Calculated properties

At the r2SCAN level, a near-interface V_O plus F for Al2O3 on As-terminated GaAs(001) (1.8 Å into the amorphous Al2O3 from interface 1, the upper As-terminated (001) face of GaAs against Al2O3) (remark: one site in one model; the glass itself may hold the carrier; includes a wider rearrangement of the stack; its depth differs with its charge; the same calculation in HSE06 missed its lab check) shows a (+1/-1) charge transition level above the VBM of GaAs of 0.35 eV.
According to HSE06, a Ga-site vacancy close to the HfO2/GaAs(110) interface (5.0 Å into the GaAs from interface 2, the lower (110) face of GaAs against HfO2, at a site bonded to 4 As) (remark: one site in one model; the defect moves or rebonds away from this site; this method missed its lab check) has a (+1/-2) charge transition level above the VBM of GaAs of 0.48 eV, a (+1/-2) charge transition level below the CBM of GaAs of 0.77 eV, a thermodynamic charge-state transition energy (+1/-2) measured from the valence band top of amorphous HfO2 of 3.65 eV and a (+1/-2) charge transition level below the CBM of amorphous HfO2 of 1.91 eV.
At the HSE06 level, a P vacancy near the interface of pseudomorphic In0.5Ga0.5P on GaAs(001) (3.5 Å into the In0.5Ga0.5P from interface 1, at a site bonded to 2 Ga + 2 In) (remark: one site in one model; this method missed its lab check) shows a (+1/0) charge transition level above the VBM of GaAs of 0.83 eV, a (+1/0) charge transition level below the CBM of GaAs of 0.42 eV, a (+1/0) charge transition level above the VBM of In0.5Ga0.5P of 1.18 eV, a (+1/0) charge transition level below the CBM of In0.5Ga0.5P of 0.58 eV, a (0/-1) charge transition level above the VBM of GaAs of 0.85 eV and a (0/-1) charge transition level below the CBM of GaAs of 0.40 eV.